Computed values

With DFT-HSE06, we obtain for Sc₄Bi₂O (I4/mmm, #139) a calculated band gap of 0.00 eV.
With DFT-HSE06, we obtain for a (100) slab of Zr₂PdH₂ (approx. thickness 8 Å, Br instead of the outermost H) a calculated band gap of 0.00 eV.
With HSEsol, we obtain for a (010)-oriented surface of Cd₃Hg₂Se₂Te₃ (Cm, #8) (film thickness 9.0 Å) a calculated band gap of 1.69 eV.
With DFT-r2SCAN, we obtain for Nb₃VAu₂ (Amm2, #38) a calculated band gap of 0.00 eV.